Calculated properties

monoclinic PuBa2Cs2O6 [C2/m] was studied in r2SCAN, where its Pu-projected spin moment magnitude from a calculation with spin-orbit coupling equals 1.91 μB and its total spin magnetization with SOC equals 1.87 μB per formula unit.
tetragonal Pt12Ni3Mn [P4/mmm] was studied in r2SCAN, where its Mn-projected spin moment magnitude from a calculation with spin-orbit coupling equals 4.09 μB and its Ni-projected spin moment magnitude from a calculation with spin-orbit coupling equals 1.02 μB.
Within r2SCAN+rVV10, monoclinic Ac2CeK3S6 [C2/m] is found to have a Ce-projected spin moment magnitude from a calculation with spin-orbit coupling of 0.99 μB and a total spin magnetization with SOC of 0.99 μB per formula unit.
Ta6CrAl [Pm-3] was studied in r2SCAN, where its Cr-projected spin moment magnitude from a calculation with spin-orbit coupling equals 2.46 μB and its total spin magnetization with SOC equals 1.31 μB per formula unit.
Within r2SCAN+rVV10, orthorhombic PaCuTlTe3 [Cmcm] is found to have a Pa-projected spin moment magnitude from a calculation with spin-orbit coupling of 0.96 μB.
Within r2SCAN, trigonal IrYLaO6 [P-31c] is found to have an Ir-projected spin moment magnitude from a calculation with spin-orbit coupling of 1.09 μB and an O-projected spin moment magnitude from a calculation with spin-orbit coupling of 0.16 μB.
Ba3InRuIrO9 [P63mc] was studied in r2SCAN, where its Ru-projected spin moment magnitude from a calculation with spin-orbit coupling equals 1.19 μB.
K3FeOs2O9 [P-3m1] was studied in r2SCAN+U, where its Fe-projected spin moment magnitude from a calculation with spin-orbit coupling equals 3.94 μB and its Os-projected spin moment magnitude from a calculation with spin-orbit coupling equals 0.41 μB.
Y2MnPt7P3 [I-4m2] was studied in r2SCAN, where its Mn-projected spin moment magnitude from a calculation with spin-orbit coupling equals 4.31 μB.
rhombohedral IrFe8Nb3 [R3m] was studied in r2SCAN, where its Ir-projected spin moment magnitude from a calculation with spin-orbit coupling equals 0.56 μB and its total spin magnetization with SOC equals 17.91 μB per formula unit.
Within r2SCAN+U, tetragonal Pu4NaBr10 [I4/m] is found to have a Pu-projected spin moment magnitude from a calculation with spin-orbit coupling of 5.34 μB and a total spin magnetization with SOC of 22.49 μB per formula unit.
Within r2SCAN, tetragonal ordered Hf0.5Ti0.5VGe [I4mm] is found to have a V-projected spin moment magnitude from a calculation with spin-orbit coupling of 0.96 μB.
Within r2SCAN+U+rVV10, triclinic PuCuH2Cl8 [P-1] is found to have a Cu-projected spin moment magnitude from a calculation with spin-orbit coupling of 0.59 μB, a Pu-projected spin moment magnitude from a calculation with spin-orbit coupling of 3.69 μB and a total spin magnetization with SOC of 2.87 μB per formula unit.
Within r2SCAN+rVV10, monoclinic AgTlRbCl6 [C2] is found to have an Ag-projected spin moment magnitude from a calculation with spin-orbit coupling of 0.40 μB.
rhombohedral UFr2Te3O12 [R-3m] was studied in r2SCAN, where its U-projected spin moment magnitude from a calculation with spin-orbit coupling equals 0.87 μB.
rhombohedral PuBa2Li2O6 [R-3m] was studied in r2SCAN+U, where its Pu-projected spin moment magnitude from a calculation with spin-orbit coupling equals 1.96 μB.
monoclinic InPt8Rh4 [C2/m] was studied in r2SCAN, where its Pt-projected spin moment magnitude from a calculation with spin-orbit coupling equals 0.26 μB and its total spin magnetization with SOC equals 5.08 μB per formula unit.
Within r2SCAN+rVV10, monoclinic PdCo2Te3 [P2_1/m] is found to have a Co-projected spin moment magnitude from a calculation with spin-orbit coupling of 1.77 μB and a total spin magnetization with SOC of 0.08 μB per formula unit.
Within r2SCAN, NbCoAu [Cmcm] is found to have a Co-projected spin moment magnitude from a calculation with spin-orbit coupling of 1.26 μB.
Within r2SCAN, monoclinic IrPtBi2O8 [P2/m] is found to have an Ir-projected spin moment magnitude from a calculation with spin-orbit coupling of 0.47 μB.
Within r2SCAN, MnNi2Ir [I-4m2] is found to have a Mn-projected spin moment magnitude from a calculation with spin-orbit coupling of 3.38 μB.
Within r2SCAN+rVV10, Cs5PtSb2 [R-3m] is found to have a Pt-projected spin moment magnitude from a calculation with spin-orbit coupling of 0.26 μB and a total spin magnetization with SOC of 0.88 μB per formula unit.
Within r2SCAN+rVV10, monoclinic OsBr3Cl [Cc] is found to have an Os-projected spin moment magnitude from a calculation with spin-orbit coupling of 0.93 μB and a Cl-projected spin moment magnitude from a calculation with spin-orbit coupling of 0.15 μB.
Within r2SCAN, Mg14NbSb [P-6m2] is found to have a Nb-projected spin moment magnitude from a calculation with spin-orbit coupling of 1.18 μB.